First-principles data

## Sr2CdO3 (space group I4/mmm)
MS2 results
computed E<sub>g</sub>^dir: 2.027 eV

## SnHf<sub>2</sub>GeO<sub>8</sub> (space group Cmmm, #65), fixed Hf<sub>2</sub>TiGeO<sub>8</sub> cell
GW (G₀W₀@r2SCAN) results
computed E<sub>g</sub>^dir: 4.339 eV

## CTe<sub>2</sub> (space group R-3c, #167)
DD-RSH-CAM results
computed E<sub>g</sub>^dir: 2.056 eV

## Rb4Mg2SnSi (space group Amm2)
LAK results
computed E<sub>g</sub>^dir: 0.675 eV

## PtSnSSe<sub>3</sub> (space group Cm, #8)
HSE06+D3 results
computed E<sub>g</sub>^dir: 1.891 eV
median energy of optical transitions: 4.540 eV

## Bi<sub>3</sub>In<sub>4</sub>PS<sub>4</sub> (space group Cm, #8)
r2SCAN results
remark: doubtful: the gap is so narrow that the bands may be crossed or inverted
computed E<sub>g</sub>^dir: 0.051 eV

## MgSnPbTe<sub>3</sub> (space group Imm2, #44)
GW (G₀W₀@HSE06) results
computed E<sub>g</sub>^dir: 1.357 eV

## BiAs2InSe2Te4 (space group Pm), +3% biaxial strain in the (001) plane, other dimensions held
HSE06 results
computed E<sub>g</sub>^dir: 0.749 eV